First-principles data

Al3Cu12Ge (#229) by WC (remark: doubtful: it includes the strain energy of another functional's geometry) → mixing enthalpy with respect to Pm-3m Cu3Ge and Pm-3m Cu3Al 1.233 meV/atom
HfZrSeTe3 (P1) by HSE06+D3(BJ) → theoretical band-gap energy 0.00 eV
InSn2Te4(110) slab (#122), 11.1-Å-thick slab by MS-PBEl (remark: doubtful: it includes the strain energy of another functional's geometry) → surface energy γ 0.11 J m-2
Ba2Ir2SiSn (#99) by DFT (PBEsol) → lattice constant a 4.268 Å, c 8.724 Å
Ni2SnU2(100) slab (#127), 10.0-Å-thick slab by r2SCAN meta-GGA (remark: doubtful: the cell isn't fully relaxed) → net magnetic moment μ 0.83 μ_B/atom
orthorhombic ZnGeN2 (Pna21), (010) surface, 12.8 Å film by HSE06 hybrid DFT → electron affinity (EA) 3.91 eV
Cl3LiZn (#36), free-standing 2D crystal, thickness 1 layer by r2SCAN+D3(BJ) → ⟨dNN⟩ 2.290 Å, thickness between the outermost atoms 7.537 Å, lattice constant a 3.653 Å, lattice constant b 6.097 Å
Cd3ZnHgSeTe4 (Pm) by PET-MAD-S 1.6 (machine-learned potential) → transverse elastic wave velocity in the polycrystal 1.572 km/s, Debye temperature from elastic constants 164.6 K
C5V2Zr3 (#166), neutral vacancy on the Zr sublattice (site 1 of 2), pure-element reservoirs, 40-atom supercell by DFT (PBEsol) → formation energy 8.22 eV
CuC3NH4I (P-1), sheet, 1 layer by HSE06+D3 → cleavage energy 0.19 J m-2
Bi2CoTi4 (#15) by DFT-LDA → density of states within about 0.4 eV of the Fermi energy 1.020 states/eV per atom
Ge2MoSi2Ta (#38) by r2SCAN meta-GGA → atomic volume 14.8 Å^3/atom
GaInLi2S4 (#82), Ge on the Ga site, sublattice concentration 1/4 by r2SCAN meta-GGA → lattice constant a 5.643 Å, c 10.85 Å, average nearest-neighbor distance at the 4-coordinate dopant site 2.394 Å, ΔV_atom/V_atom 0.991 %
PdPt5Zn2 (#55), Hg on the Zn site, sublattice concentration 1/8 by r2SCAN meta-GGA → density of states within about 0.4 eV of the Fermi energy 0.777 states/eV per atom
AgNbS4Ta, free-standing 2D crystal by optB88-vdW → density of states within about 0.4 eV of the Fermi energy 0.418 states/eV per atom
Ca2LaAlN (P4/mmm), neutral La-on-Ca antisite, 30-atom cell by r2SCAN meta-GGA → density of states within about 0.4 eV of the Fermi energy 0.660 states/eV per atom
Hf2S (dihafnium sulfide) (#194), vanadium on the Hf site, sublattice concentration 1/16 by DFT-LDA (remark: doubtful: it includes the strain energy of another functional's geometry) → ΔE_sub 1.62 eV
AlGa6In3P10 (#1) by MACE-MPA-0+D3(BJ) (machine-learned potential) → longitudinal wave velocity of the polycrystalline aggregate 5.670 km/s, transverse elastic wave velocity in the polycrystal 3.049 km/s, Debye temperature from elastic constants 362.3 K
Ti3Ir (Fm-3m), (110) surface, 6.6 Å film by r2SCAN+SOC → surface energy γ 2.13 J m-2
NaAgGa2S4 (I-4), neutral Ga vacancy (site 1 of 2), 32-atom cell by MGGAC → net μ_spin per cell 2.959 μ_B, largest local magnetic moment (spin contribution) 0.320 μ_B
LuCuCoP2 (I-4m2) by MACE-MPA-0 (machine-learned potential) → incompressibility 148 GPa
CoPTe (#29) by SevenNet-0 (machine-learned potential) (remark: without LO-TO splitting) → maximum zone-center phonon frequency (no LO-TO splitting) 273 1/cm
Co2HfSi2 (#139), In on the Hf site, sublattice concentration 1/5 by vdW-DF3-opt2 → density of states within about 0.4 eV of the Fermi energy 0.559 states/eV per atom
AlIn6Mg5(001) slab (#71), 13.6-Å-thick slab by BEEF-vdW → density of states within about 0.2 eV of the Fermi energy 0.430 states/eV per atom